DFT results

| Compound | Case | Theory | Remark | log₁₀ of the equilibrium monomer fraction on a formula-unit basis at 100 °C | log₁₀ of the equilibrium monomer fraction on a formula-unit basis at 200 °C | log₁₀ of the equilibrium monomer fraction on a formula-unit basis at 300 °C | log₁₀ of the equilibrium monomer fraction on a formula-unit basis at 400 °C |
|---|---|---|---|---|---|---|---|
| gaseous MoOCl3 | 10 Pa in 100 Pa N₂ | PBE0-D3(BJ) | not checked against measurements; a ground state's spin is unsure | -0.4 | 0.0 | 0.0 | 0.0 |